HSE06 predicts that a Si dangling-bond trap with three C back-bonds near the nitridated SiO₂/4H-SiC interface on the polar faces (0.7 Å into the 4H-SiC from interface 1, the Si face, (0001), of 4H-SiC against nitrided SiO2, total charge 0, reaction: Si-H → H in one of that atom's back bonds) (remark: one path at one site in one model; this method missed its lab check) has an E_a,fwd of 3.37 eV, an activation energy for the reverse reaction, E_a,r of 0.15 eV and a reaction energy ΔE_r (E_FS − E_IS) of 3.22 eV.
PBEsol predicts that the band of the Ge-H stretch of GeH bonded to three Si (one mode per cell) at the reacting site before the step Cl* + H* → HCl(g) (at two top atoms that face each other across a trough (Ge-Cl and Ge-H)) on otherwise H-terminated Si(110) (A_cell = 1.3 nm²) has a d_avg of the bonds involved in the stretching mode of 1.543 angstrom.